According to DFT (r2SCAN), the neutral Nb vacancy (V_Nb) (site 4 of 4) in As3 Nb4 P3 Ta2 [Cm, monoclinic] (36-atom supercell) has a DOS near EF (about ±0.4 eV) of 0.365 states/eV per atom.

At the r2SCAN+SOC level, the neutral Pd vacancy (V_Pd) (14-fold site) in Pd2 Zn1 Zr3 [P4mm, tetragonal] (24-atom supercell) shows a DOS near EF (about ±0.4 eV) of 0.778 states/eV per atom.

At the DFT-LDA level, Fe2B3 [P63/mmc] shows a DOS near EF (about ±0.4 eV) of 0.396 states/eV per atom.

According to DFT (PBEsol), the neutral Sc vacancy (V_Sc) (8-fold site) in Cu1 Rh2 Sc4 Zn1 [R-3m, rhombohedral] (32-atom supercell) has a DOS near EF (about ±0.4 eV) of 0.672 states/eV per atom.

At the DFT-LDA level, La2 Lu1 P5 Y2 [C2/m, monoclinic] shows a DOS near EF (about ±0.4 eV) of 0.152 states/eV per atom.

According to TM, Al5 Mo1 Ti2 [P4/mmm, tetragonal] has a DOS near EF (about ±0.4 eV) of 0.693 states/eV per atom.

According to TM, Nb substituting for W (Nb_W) in As2 W1 [C2/m, monoclinic] (sublattice concentration 1/12) has a DOS near EF (about ±0.4 eV) of 0.414 states/eV per atom.

According to r2SCAN+rVV10, Pd substituting for Co (Pd_Co) in Co1 Ga1 Ir1 V1 [F-43m, cubic] (sublattice concentration 1/8) has a DOS near EF (about ±0.4 eV) of 0.442 states/eV per atom, a spin polarization around the Fermi energy of 68.76 %, a net μ_spin per cell of 17 μ_B and a largest atomic spin magnetic moment of 1.682 μ_B.

At the r2SCAN+D3(BJ) level, Br substituting for Te (Br_Te) in ordered ZrS0.5Se1.25Te0.25 [P3m1, trigonal] (sublattice concentration 1/4) shows a DOS near EF (about ±0.4 eV) of 0.234 states/eV per atom.

According to PBEsol+D3(BJ), Si substituting for Sb (Si_Sb) in Au2 Sb1 [P63/mmc, hexagonal] (sublattice concentration 1/8) has a DOS near EF (about ±0.4 eV) of 0.375 states/eV per atom.

According to GAM, a neutral P interstitial in HfPTe [C2/m] (30-atom cell) has a DOS near EF (about ±0.4 eV) of 0.276 states/eV per atom.

According to r2SCAN+SOC, neutral antisite Al on the Ti sublattice (Al_Ti) (3-fold site) in Al1 C2 Mo1 Ti2 [P63mc, hexagonal] (48-atom supercell) has a DOS near EF (about ±0.4 eV) of 0.335 states/eV per atom.

According to r2SCAN+SOC, the neutral Ta vacancy (V_Ta) (11-fold site) in B1 Ru1 Ta1 [Pmma, orthorhombic] (36-atom supercell) has a DOS near EF (about ±0.4 eV) of 0.327 states/eV per atom.

According to optB88-vdW, Fe3 Pt3 V2 [C222, orthorhombic] (remark: doubtful) has a DOS near EF (about ±0.4 eV) of 0.809 states/eV per atom, a spin polarization around the Fermi energy of -40.78 % and a largest atomic spin magnetic moment of 2.327 μ_B.

At the DFT (PBEsol) level, Ag1 Au1 Cu3 Dy1 [Cm, monoclinic] shows a DOS near EF (about ±0.4 eV) of 1.180 states/eV per atom, a spin polarization around the Fermi energy of -61.07 %, a largest atomic spin magnetic moment of 4.726 μ_B and a ΔE_mix vs. F-43m DyAgCu4 and F-43m DyAgAu4 of -33.69 meV/atom.

At the MS0 level, Ag3 Ba2 Ga4 Pd1 [P-4m2, tetragonal] shows a DOS near EF (about ±0.4 eV) of 0.544 states/eV per atom.